Computed values

Crystal; Symmetry; Case; Method; Remark; Isotropic part of the zinc-67 hyperfine coupling [MHz]; Axial component (A∥ − A_iso)/2 of the ⁶⁷Zn hyperfine tensor [MHz]
IGZO; P2/m, No. 10; substitutional Mg on the Zn site next to a Zn-on-Ga antisite defect, Ga and Zn ordered in rows, charge 0, spin 1/2, about C1 symmetry, nucleus: Zn with 4 O at 1.94 to 1.99 Å, part of the defect, 2.54 Å from the atom with the most spin; HSE06; the isotropic part lacks core polarization; -19.0; 2.05
zincite (zinc oxide); -; substitutional Pt on the Zn site, charge +1, spin 1/2, about Cs symmetry, nucleus: Zn with 4 O at 1.96 to 2.01 Å, 3.05 Å from the atom with the most spin, mean of 2 alike; PBEsol on HSE06 geometries; the isotropic part lacks core polarization; -4.15; -0.99